PBEsol predicts that orthorhombic SnZrSe2S2 (Cmm2) ((2,2) superlattice) has a density of 4.857 g/cm³, a mean distance to the nearest neighbour of 2.545 Å, a lattice constant a of 8.711 Å, a lattice constant b of 8.837 Å, a lattice constant c of 7.674 Å and a mean distance from S to its 3 nearest neighbours of 2.559 Å.
PBE predicts that hexagonal PdAgCo2 (P-6m2) ((3,3) superlattice) has a density of 9.870 g/cm³, a mean distance to the nearest neighbour of 2.659 Å, a lattice constant a of 2.705 Å, a lattice constant c of 26.45 Å, a mean distance from Ag to its 12 nearest neighbours of 2.740 Å and a mean distance from Pd to its 12 nearest neighbours of 2.668 Å.
PBE predicts that hexagonal VNbTa2C4 (P-6m2) ((2,2) superlattice) has a density of 10.35 g/cm³, a mean distance to the nearest neighbour of 2.227 Å, a lattice constant a of 3.015 Å, a lattice constant c of 22.57 Å, a mean distance from Nb to its 6 nearest neighbours of 2.266 Å and a mean distance from V to its 6 nearest neighbours of 2.170 Å.
PBE predicts that monoclinic In2Al2P2BiSb (Pm) ((3,3) superlattice) has a density of 4.909 g/cm³, a mean distance to the nearest neighbour of 2.600 Å, a lattice constant a of 7.220 Å, a lattice constant b of 12.84 Å, a lattice constant c of 7.402 Å and a β of the conventional cell of 90.04 °.
PBEsol predicts that NbReP2 (Pmm2) has a density of 9.725 g/cm³, a mean distance to the nearest neighbour of 2.455 Å, a lattice constant a of 3.216 Å, a lattice constant b of 3.217 Å, a lattice constant c of 5.629 Å and a mean distance from Nb to its 6 nearest neighbours of 2.476 Å.
PBEsol gives trigonal ordered Hf0.5Ti0.5SiC2 (P3m1) ((1,1) superlattice) a density of 5.575 g/cm³, a mean distance to the nearest neighbour of 1.950 Å, a lattice constant a of 3.231 Å, a lattice constant c of 10.89 Å, a mean distance from Ti to its 4 nearest neighbours of 2.022 Å and a mean distance from Hf to its 4 nearest neighbours of 2.119 Å.
PBE predicts that hexagonal Ti3Ta3BSi2 (P-62m) ((1,1) superlattice) has a density of 9.118 g/cm³, a mean distance to the nearest neighbour of 2.543 Å, a lattice constant a of 6.854 Å, a lattice constant c of 3.372 Å, a mean distance from Ti to its 2 nearest neighbours of 2.695 Å and a mean distance from Ta to its 2 nearest neighbours of 2.379 Å.
PBE gives W2VCrN4 (Pmm2) (2 + 2 superlattice) a density of 11.63 g/cm³, a mean distance to the nearest neighbour of 2.109 Å, a lattice constant a of 2.804 Å, a lattice constant b of 11.09 Å, a lattice constant c of 4.836 Å and a mean distance from V to its 6 nearest neighbours of 2.118 Å.
PBE predicts that hexagonal GaV2P (P6_3/mmc) has a density of 5.693 g/cm³, a mean distance to the nearest neighbour of 2.384 Å, a lattice constant a of 3.347 Å, a lattice constant c of 12.18 Å and a mean distance from P to its 6 nearest neighbours of 2.297 Å.
PBE gives orthorhombic AuAgNaAs (Amm2) ((1,1) superlattice) a density of 8.137 g/cm³, a mean distance to the nearest neighbour of 2.695 Å, a lattice constant a of 5.699 Å, a lattice constant b of 8.427 Å, a lattice constant c of 6.846 Å and a mean distance from Na to its 15 nearest neighbours of 3.270 Å.
PBEsol gives orthorhombic PtPdSi2 (Pmn2_1) ((2,2) superlattice) a density of 10.08 g/cm³, a mean distance to the nearest neighbour of 2.427 Å, a lattice constant a of 3.542 Å, a lattice constant b of 11.14 Å, a lattice constant c of 5.975 Å and a mean distance from Pd to its 10 nearest neighbours of 2.651 Å.
PBEsol gives SrH2 (Fm-3m) a density of 3.063 g/cm³, a mean distance to the nearest neighbour of 2.508 Å, a lattice constant a of 5.793 Å and a mean distance from Sr to its 8 nearest neighbours of 2.508 Å. When SrH2 (distorted PbCl2 type, Pnma) is measured, the density is 3.27 g/cm³.